Calculated properties

Formula; Space group; Case; Functional; Result
Al2B3N5; Imm2; at 3 GPa; LDA; computed Eg^dir 3.168 eV
AlGa3P2Sb2; Cmm2, #35; ε_[001] = +3%, uniaxial; GGA-PBEsol; computed Eg^dir 0.156 eV
Zn3HgS4; Cm, #8; -; HSE; computed Eg^dir 2.240 eV
Al2Cs2As2S; C2/m, #12; same cell size and shape as Cs2Al2P2S; PBEsol0; computed Eg^dir 3.128 eV
VZnAgO4; I-4, #82; -0.8% (100) biaxial strain; HISS; "computed Eg^dir 4.853 eV; strain energy 0.486 meV atom⁻¹; average of the two in-plane principal stresses (tension taken as positive) -0.633 GPa"
GeInSbSe; P3m1, #156; same cell size and shape as GeGaSbSe; BEEF-vdW; computed Eg^dir 0.585 eV
Al3InP2Sb2; Cmm2, #35; -; HSE; computed Eg^dir 1.119 eV
MgCdSeTe; I2_12_12_1, #24; -; HSE; computed Eg^dir 2.143 eV